Calculated properties

Within r2SCAN ΔSCF on r2SCAN+rVV10 geometries, a C atom (in C3H7O; bonded to 3 H and C; one of 2 alike) of reacted iPrOH (split into C3H7O (on Hf) and H (on O)) on bare m-HfO2(001) surface (0.95 nm⁻² coverage) (remark: not checked against measurements; the surface is metastable, as it has a lower form; other products may be lower) is found to have a C 1s chemical shift with respect to C bonded to 3 H and C in isopropyl alcohol vapor, averaged over 2 atoms of -0.62 eV, an initial-state part of the C 1s shift (relative to C bonded to 3 H and C in gaseous iPrOH, a mean over 2 such atoms) of 0.54 eV and a final-state (screening) part of the C 1s shift (relative to C bonded to 3 H and C in gaseous iPrOH, a mean over 2 such atoms) of -1.16 eV.

Within HSE06 ΔSCF on r2SCAN+rVV10 geometries, a C atom (in C5H5; bonded to H and 2 C, and to Si of the surface) of reacted MgCp2 (split into C5H5Mg (on N and Si) and C5H5 (on Si)) on beta-Si3N4 (0001) (clean surface) (0.67 nm⁻² coverage) (remark: not checked against measurements; the surface is metastable, as it has a lower form; other products may be lower) is found to have a C 1s XPS chemical shift vs. C bonded to H, 2 C and Mg in gaseous Cp2Mg of -0.45 eV.

A C atom (bonded to 3 H and Si; one of 3 alike) of intact adsorbed SiMe3(OH) on bare Ir(111) (coverage 0.98 per nm²) was studied in PBEsol ΔSCF on r2SCAN+rVV10 geometries (remark: not checked against measurements), where its core-level C 1s binding-energy shift (relative to C bonded to 3 H and Si in gaseous SiMe3(OH), after adding the adsorbate-free surface's work function) equals -0.55 eV.

Within r2SCAN ΔSCF on r2SCAN+rVV10 geometries, a C atom (in C4H12NOSi; bonded to 3 H and C; one of 3 alike) of the adsorbed product of the step O-SiH2(NHtBu)* + OH → O-SiH(NHtBu)(OH)* + H (earlier: SiH2(NHtBu)2 binds at O-H and loses NHtBu as tBuNH2) on α-cristobalite SiO2(101) with 4.9 single silanols per nm² (coverage 0.61 per nm²) (remark: not checked against measurements; the product may have lower forms) is found to have a core-level C 1s binding-energy shift (relative to C bonded to 3 H and C in gaseous SiH2(NHtBu)2) of 0.11 eV, an initial-state part of the C 1s shift (relative to C bonded to 3 H and C in gaseous SiH2(NHtBu)2) of 0.56 eV and a final-state (screening) part of the C 1s shift (relative to C bonded to 3 H and C in gaseous SiH2(NHtBu)2) of -0.45 eV.